{"compound": "HfI6In2", "space_group": "No. 148", "method": "r²SCAN+rVV10", "shear elastic modulus [GPa]": 4.9, "Young's modulus (Y) [GPa]": 13.1, "Poisson's coefficient ν": 0.35, "ρ [g/cc]": 5.42, "modulus of hydrostatic compression [GPa]": 13.7, "elastic anisotropy (universal index)": 3.2}